First-principles data

Ru2AgCu3 [Amm2] by SevenNet-0 (machine-learned potential) => minimum optical phonon frequency ω_min at the Γ point (imaginary modes negative) 11.36 1/cm
Ru4CuAl5 [P4/m] by SevenNet-0 (machine-learned potential) => minimum optical phonon frequency ω_min at the Γ point (imaginary modes negative) 95.18 1/cm
HfZrN2O [I4mm] by PBEsol => minimum optical phonon frequency ω_min at the Γ point (imaginary modes negative) 168.8 1/cm
Pt6NiZn2 [Fmmm] by PET-OMat-S (machine-learned potential) => minimum optical phonon frequency ω_min at the Γ point (imaginary modes negative) 84.60 1/cm
AgCuIn2S4 [I-42m] by PET-OMat-S (machine-learned potential) => minimum optical phonon frequency ω_min at the Γ point (imaginary modes negative) 38.42 1/cm
Ca2PbI6 [P-31m] by MACE-MPA-0+D3(BJ) (machine-learned potential) => minimum optical phonon frequency ω_min at the Γ point (imaginary modes negative) 25.72 1/cm
W3GeSi5 [I4mm] by PET-MAD-S 1.6 (machine-learned potential) => minimum optical phonon frequency ω_min at the Γ point (imaginary modes negative) 104.1 1/cm
CaYCu2Ga4 [Amm2] by PBEsol => minimum optical phonon frequency ω_min at the Γ point (imaginary modes negative) 91.59 1/cm
Co2Cu5 [R-3m] by MEAM (force field) => minimum optical phonon frequency ω_min at the Γ point (imaginary modes negative) 48.74 1/cm
Rb2Li2PbO4 [C2/m] by MACE-MPA-0 (machine-learned potential) => minimum optical phonon frequency ω_min at the Γ point (imaginary modes negative) 51.45 1/cm
Ba6O5F [C2/m] by SevenNet-0 (machine-learned potential) => minimum optical phonon frequency ω_min at the Γ point (imaginary modes negative) 56.63 1/cm
Cu2CdSiS2Se2 [Fmm2] by PBEsol => minimum optical phonon frequency ω_min at the Γ point (imaginary modes negative) 48.43 1/cm
CaPdCuZn [R3m] by PET-OMat-S (machine-learned potential) => minimum optical phonon frequency ω_min at the Γ point (imaginary modes negative) 79.19 1/cm
ordered Cd0.8Hg0.2Se [R3m] by Stillinger-Weber (force field) => minimum optical phonon frequency ω_min at the Γ point (imaginary modes negative) 35.13 1/cm
Mg2Y6C [C2/m] by PET-MAD-S 1.6 (machine-learned potential) (remark: doubtful) => minimum optical phonon frequency ω_min at the Γ point (imaginary modes negative) 47.99 1/cm
Ti3NSe [Cmcm] by SevenNet-0 (machine-learned potential) => minimum optical phonon frequency ω_min at the Γ point (imaginary modes negative) 86.51 1/cm